crystal & system & theory & remark & result \\
\hline
interstitial O near the SiO$_2$/Al$_{0.25}$Ga$_{0.75}$N interfaces on both polar faces & 5.1 Å into the Al0.25Ga0.75N from interface 2, the N face, (000-1), of Al0.25Ga0.75N against SiO2, bonded to 2 Al + 2 Ga at charge +2, bonded to 3 Al at charge -2 & HISS & one site in one model; a metastable level in HSE06; the same calculation in HSE06 missed its lab check & ε(0/-1) − E$_{VBM}$, Al$_{0.25}$Ga$_{0.75}$N 3.61 eV \\
an Al vacancy near the interface of Al2O3 on Al0.25Ga0.75N(0001) & 6.0 Å into the Al0.25Ga0.75N from interface 1, the Ga face, (0001), of Al0.25Ga0.75N against Al2O3, at a site bonded to 4 N & r²SCAN & one site in one model; the defect moves or rebonds away from this site; the same calculation in HSE06 missed its lab check & ε(+3/0) − E$_{VBM}$, Al$_{0.25}$Ga$_{0.75}$N 0.35 eV \\
Se_N at an interfacial N dangling bond with Si2Ga back-bonds in Si$_3$N$_4$ on the polar faces of Al$_{0.25}$Ga$_{0.75}$N & 1.3 Å into the amorphous Si3N4 from interface 1, the metal face, (0001), of Al0.25Ga0.75N against Si3N4 & HISS & one site in one model; a metastable level in HSE06; the defect moves or rebonds away from this site; the same calculation in HSE06 missed its lab check & ε(+2/+1) − E$_{VBM}$, Al$_{0.25}$Ga$_{0.75}$N 1.81 eV \\